With r2SCAN+D4, we obtain for SrCaNCl (R-3m) an average volume per atom of 20.7 Å^3/atom.
Calculations on CsCl$_{2}$ (C2/m, monoclinic) (on the lattice of CsBr2) with r²SCAN yield a lowest q = 0 optical phonon frequency ν$_{opt}$ (minus sign if imaginary) of 22.29 cm-1, an average electronic part of the relative permittivity of 2.563 and an isotropically averaged refractive index n(λ → ∞) of 1.601.
With GGA-PBEsol, we obtain for LiSr2LaSe4 (P2/m) an electron effective mass of 0.44 m₀.
Calculations on K$_{3}$Na$_{6}$As$_{2}$P (Immm, orthorhombic) (-1.5% biaxial strain in the (010) plane) with HSE yield a lowest q = 0 optical phonon frequency ν$_{opt}$ (minus sign if imaginary) of 60.21 cm-1.
Calculations on W$_{2}$IrRh (P4/mmm, tetragonal) with HSE yield a density of states within about 0.2 eV of the Fermi energy of 0.320 states/eV per atom, a Fermi velocity averaged over the Fermi surface of 9.611 10⁵ m/s, a G$_{VRH}$ of 202.5 GPa, a Hill-averaged Young's modulus of 509.9 GPa, an elastic modulus C$_{11}$ of 746.9 GPa and an elastic modulus C$_{12}$ of 90.29 GPa.
With LDA, we obtain for MnReRh$_{4}$Al$_{6}$ (I4/mmm, tetragonal) a total magnetic moment per atom of 0.24 μB per atom.
With r²SCAN, we obtain for triclinic O₅Rb₂SSe (P1) a lowest q = 0 optical phonon frequency ν$_{opt}$ (minus sign if imaginary) of 48.65 cm-1.
With PET-MAD-S 1.6 (machine-learned potential), we obtain for CaLaIrGa (Amm2, orthorhombic) a bulk modulus B$_{0}$ of 55 GPa.
With HSE, we obtain for BaNiSn$_{2}$Ge (I4mm, tetragonal) an average volume per atom of 23.5 Å^3/atom.
With r²SCAN, we obtain for YNaSSe (Cmmm, orthorhombic) a calculated smallest direct gap of 2.103 eV.
With HSE, we obtain for LaZrBi (P4/nmm, tetragonal) a bulk modulus B$_{0}$ of 73 GPa.
Calculations on Ca$_{2}$MgS$_{3}$ (Immm, orthorhombic) with GGA-PBEsol yield a lowest q = 0 optical phonon frequency ν$_{opt}$ (minus sign if imaginary) of 108.2 cm-1.
With GGA-PBEsol, we obtain for Pd$_{2}$CuGa (P4/mmm, tetragonal) an average volume per atom of 13.5 Å^3/atom.
Calculations on Zr$_{2}$AuB$_{2}$ (Cmmm, orthorhombic) with rev-vdW-DF2 (remark: doubtful: it includes the strain energy of another functional's geometry) yield a formation energy from the elements of -0.81 eV per atom.
Calculations on MnCo$_{2}$Pb (Fm-3m, cubic) with r²SCAN yield a formation energy from the elements of 0.18 eV per atom.
Calculations on VWCN (P3m1, trigonal) (+1.6% uniaxial strain along [11-20], other dimensions held) with r²SCAN (remark: doubtful) yield a λ$_{ep}$ of 0.104 and an electronic mean free path ℓ at 300 K of 16.84 nm.